Simulation summary

compound  symmetry  case  functional  result
potassium protactinium chloride (K2PaCl6)  P21/c, #14  (011) facet  the study of adsorption in HSE06 (starting from r²SCAN+rVV10's structures)  CO adsorption energy (HSE06) -0.11 eV
tantalum niobium gallium carbide (TaNb2Ga2C2)  P-3m1, #164  (0001) facet  the study of adsorption in HSE06 (starting from r²SCAN's structures)  CO adsorption energy (HSE06) -0.77 eV
AgCuZnGeS4  I-4, #82  (110) facet, slab: large  the study of adsorption in HSE06 (starting from r²SCAN's structures)  CO adsorption energy (HSE06) -0.64 eV
cesium copper hafnium selenide (CsCuHfSe3)  P21/m, #11  (001) facet  the study of adsorption in HSE06 (starting from r²SCAN+rVV10's structures)  CO adsorption energy (HSE06) -0.53 eV
SmZnAsO  P4/nmm  (102) surface  the study of adsorption in HSE06 (starting from r²SCAN's structures)  CO adsorption energy (HSE06) -0.31 eV
strontium scandium oxide (Sr3Sc2O6)  I4/mmm, #139  (101) facet, slab: large  the study of adsorption in HSE06 (starting from r²SCAN's structures)  CO adsorption energy (HSE06) -0.80 eV
stannic oxide  Pbcn, #60  (100) facet  the study of adsorption in HSE06 (starting from r²SCAN+rVV10's structures)  CO adsorption energy (HSE06) -0.45 eV
NaBaAgSiO4  P212121, #19  (110) facet  the study of adsorption in HSE06 (starting from r²SCAN's structures)  CO adsorption energy (HSE06) -0.27 eV
CuNiVO4  Cmcm  (010) surface  the study of adsorption in HSE06 (starting from r²SCAN's structures)  CO adsorption energy (HSE06) -0.53 eV; H2O adsorption energy (HSE06) -0.71 eV; CO adsorption energy minus H2O adsorption energy with the HSE06 hybrid functional 0.18 eV
lithium copper titanium oxide (LiCu3Ti2O6)  C2/m, #12  (001) facet  the study of adsorption in HSE06 (starting from r²SCAN's structures)  CO adsorption energy (HSE06) -1.49 eV
silver tantalum niobium oxide (Ag2TaNbO6)  C2/m, #12  (110) facet, slab: large  the study of adsorption in HSE06 (starting from r²SCAN's structures)  CO adsorption energy (HSE06) -0.33 eV
strontium beryllium zinc phosphide (Sr2BeZn3P4)  P-3m1, #164  (02-21) facet  the study of adsorption in HSE06 (starting from r²SCAN's structures)  CO adsorption energy (HSE06) -0.43 eV
B3 beryllium telluride  -  (110) facet  the study of adsorption in HSE06 (starting from r²SCAN's structures)  CO adsorption energy (HSE06) -0.71 eV